DFT results

Calculations on MnRh2Sb (space group Fm-3m) (on the lattice of MnCo2Sb) with DFT (PBEsol) yield a near-Fermi-level density of states (DOS, window half-width ≈ 0.2 eV) of 0.931 states/eV per atom, an avg. Fermi velocity vF of 2.863 10⁵ m/s, a near-EF spin polarization of -41.54 % and a largest atomic spin magnetic moment of 3.563 Bohr magnetons.